Formula  System  Method  CQ(⁶⁷Zn) [MHz]  net unpaired spin inside the atomic Voronoi polyhedron [electrons]
zincite (ZnO)  defect pair of F incorporated on the O sublattice and Ag incorporated on the Zn sublattice (FO–AgZn), charge +1, spin 1/2, about Cs symmetry, nucleus: Zn with 4 O at 1.95 to 1.99 Å, 3.06 Å from the atom with the most spin, mean of 2 alike  DD-PBE0 on HSE06 geometries  -8.45  0.005